According to rVV10, GeSiCSn (P3m1) has a formation enthalpy of 0.45 eV/atom.
According to MACE-MPA-0 (machine-learned potential), ZrCoGe₂Si₂ (No. 160) has a VRH shear modulus G of 56.78 GPa, an E_Hill of 146.5 GPa, an elastic stiffness constant C11 of 159.3 GPa, an elastic stiffness constant C12 of 80.63 GPa, an elastic stiffness constant C13 of 85.31 GPa and an elastic stiffness constant C33 of 245.3 GPa.